Calculated properties

compound & space group & method & result \\
\hline
rhombohedral BiIrSe2 & R-3m & r2SCAN+rVV10 & spin polarisation of the current, negative for the minority spin 0.00 %; root-mean-square Fermi velocity 8.49 10⁵ m/s; lowest plasma frequency of any direction 1.03 eV; resistivity times mean free path 26.9 10⁻¹⁶ Ω m²; resistivity times mean free path, along the best axis 18.6 10⁻¹⁶ Ω m²; resistivity times mean free path, along the worst axis 246.3 10⁻¹⁶ Ω m² \\
hexagonal Ta5CN4 & P-6m2 & r²SCAN & spin polarisation of the current, negative for the minority spin 0.00 %; lowest plasma frequency of any direction 0.91 eV; highest plasma frequency of any direction 4.04 eV; resistivity times mean free path 21.2 10⁻¹⁶ Ω m²; resistivity times mean free path, along the best axis 14.4 10⁻¹⁶ Ω m²; resistivity times mean free path, along the worst axis 316.9 10⁻¹⁶ Ω m² \\
rhombohedral K2HfReO6 & R-3m & r2SCAN+rVV10 & spin polarisation of the current, negative for the minority spin 100 %; root-mean-square Fermi velocity 2.36 10⁵ m/s; lowest plasma frequency of any direction 0.56 eV; resistivity times mean free path 78.0 10⁻¹⁶ Ω m²; resistivity times mean free path, along the best axis 58.2 10⁻¹⁶ Ω m²; resistivity times mean free path, along the worst axis 243.1 10⁻¹⁶ Ω m² \\
tetragonal Ta2BeB2 & P4/mbm & r²SCAN & spin polarisation of the current, negative for the minority spin 0.00 %; lowest plasma frequency of any direction 4.63 eV; highest plasma frequency of any direction 5.25 eV; resistivity times mean free path 10.8 10⁻¹⁶ Ω m²; resistivity times mean free path, along the best axis 10.4 10⁻¹⁶ Ω m²; resistivity times mean free path, along the worst axis 11.5 10⁻¹⁶ Ω m² \\
rhombohedral Ag2Au3In & R32 & r²SCAN & spin polarisation of the current, negative for the minority spin 0.00 %; lowest plasma frequency of any direction 7.06 eV; highest plasma frequency of any direction 8.17 eV; resistivity times mean free path 10.9 10⁻¹⁶ Ω m²; resistivity times mean free path, along the best axis 9.7 10⁻¹⁶ Ω m²; resistivity times mean free path, along the worst axis 11.5 10⁻¹⁶ Ω m² \\
tetragonal KAu11Ga20 & P4mm & r2SCAN+rVV10 & spin polarisation of the current, negative for the minority spin 0.00 %; root-mean-square Fermi velocity 8.43 10⁵ m/s; resistivity times mean free path 16.0 10⁻¹⁶ Ω m²; resistivity times mean free path, along the best axis 11.7 10⁻¹⁶ Ω m²; highest plasma frequency of any direction 6.10 eV \\
tetragonal YSbTe4 & P4/nmm & r²SCAN & spin polarisation of the current, negative for the minority spin 0.00 %; lowest plasma frequency of any direction 0.52 eV; highest plasma frequency of any direction 8.25 eV; resistivity times mean free path 15.3 10⁻¹⁶ Ω m²; resistivity times mean free path, along the best axis 10.3 10⁻¹⁶ Ω m²; root-mean-square Fermi velocity 13.82 10⁵ m/s \\
tetragonal Pb5InTe4 & I4/mmm & r2SCAN+rVV10 & spin polarisation of the current, negative for the minority spin 0.00 %; root-mean-square Fermi velocity 8.30 10⁵ m/s; lowest plasma frequency of any direction 3.84 eV; resistivity times mean free path 24.1 10⁻¹⁶ Ω m²; resistivity times mean free path, along the best axis 15.9 10⁻¹⁶ Ω m²; resistivity times mean free path, along the worst axis 32.3 10⁻¹⁶ Ω m² \\
ReMnB2 & Pmc21 & r²SCAN & spin polarisation of the current, negative for the minority spin 0.00 %; lowest plasma frequency of any direction 3.11 eV; highest plasma frequency of any direction 3.38 eV; resistivity times mean free path 16.8 10⁻¹⁶ Ω m²; resistivity times mean free path, along the best axis 14.7 10⁻¹⁶ Ω m²; resistivity times mean free path, along the worst axis 19.1 10⁻¹⁶ Ω m² \\
cubic Nb6NiIn & Pm-3 & r²SCAN & spin polarisation of the current, negative for the minority spin 2 %; lowest plasma frequency of any direction 3.56 eV; highest plasma frequency of any direction 3.56 eV; resistivity times mean free path 12.6 10⁻¹⁶ Ω m²; resistivity times mean free path, along the best axis 12.6 10⁻¹⁶ Ω m²; resistivity times mean free path, along the worst axis 12.6 10⁻¹⁶ Ω m² \\
rhombohedral W4Re2C5 & R3m & r²SCAN & spin polarisation of the current, negative for the minority spin 0.00 %; lowest plasma frequency of any direction 3.18 eV; highest plasma frequency of any direction 3.59 eV; resistivity times mean free path 18.3 10⁻¹⁶ Ω m²; resistivity times mean free path, along the best axis 17.1 10⁻¹⁶ Ω m²; resistivity times mean free path, along the worst axis 21.4 10⁻¹⁶ Ω m² \\
CuTe3 & Im-3m & r2SCAN+rVV10 & spin polarisation of the current, negative for the minority spin 0.00 %; root-mean-square Fermi velocity 9.19 10⁵ m/s; lowest plasma frequency of any direction 6.94 eV; resistivity times mean free path 11.3 10⁻¹⁶ Ω m²; resistivity times mean free path, along the best axis 11.3 10⁻¹⁶ Ω m²; resistivity times mean free path, along the worst axis 11.3 10⁻¹⁶ Ω m² \\
tetragonal ZrV2 & I4_1/amd & r²SCAN & spin polarisation of the current, negative for the minority spin 0.00 %; lowest plasma frequency of any direction 1.10 eV; highest plasma frequency of any direction 1.77 eV; resistivity times mean free path 37.5 10⁻¹⁶ Ω m²; resistivity times mean free path, along the best axis 24.2 10⁻¹⁶ Ω m²; resistivity times mean free path, along the worst axis 51.8 10⁻¹⁶ Ω m² \\
trigonal Bi2In2Te5 & P-3m1 & r²SCAN & spin polarisation of the current, negative for the minority spin 0.00 %; lowest plasma frequency of any direction 3.10 eV; highest plasma frequency of any direction 3.38 eV; resistivity times mean free path 27.5 10⁻¹⁶ Ω m²; resistivity times mean free path, along the best axis 26.2 10⁻¹⁶ Ω m²; resistivity times mean free path, along the worst axis 30.4 10⁻¹⁶ Ω m² \\
rhombohedral Sn3As2 & R-3m & r²SCAN & spin polarisation of the current, negative for the minority spin 0.00 %; lowest plasma frequency of any direction 4.76 eV; highest plasma frequency of any direction 5.64 eV; resistivity times mean free path 19.7 10⁻¹⁶ Ω m²; resistivity times mean free path, along the best axis 16.1 10⁻¹⁶ Ω m²; resistivity times mean free path, along the worst axis 22.1 10⁻¹⁶ Ω m² \\
tetragonal Ga2SnBi2 & I4/mmm & r2SCAN+rVV10 & spin polarisation of the current, negative for the minority spin 0.00 %; root-mean-square Fermi velocity 11.56 10⁵ m/s; lowest plasma frequency of any direction 7.07 eV; resistivity times mean free path 10.2 10⁻¹⁶ Ω m²; resistivity times mean free path, along the best axis 9.5 10⁻¹⁶ Ω m²; resistivity times mean free path, along the worst axis 12.2 10⁻¹⁶ Ω m² \\